Calculated properties

Task: estimate the hybrid DFT (HSE06) result for N_O-H complex near the a-SiO2/a-InGaZnO4 interface (1.3 Å from interface 1 on the amorphous InGaZnO4 side) (remark: one site in one model; not checked against measurements).
Answer: E_bind of H (isolated-atom reference, positive = stable against loss of the atom), same charge 0 with and without the atom 4.68 eV and energy gain on capture of a free H atom (positive if bound), Fermi level at the a-InGaZnO4 conduction band minimum 4.21 eV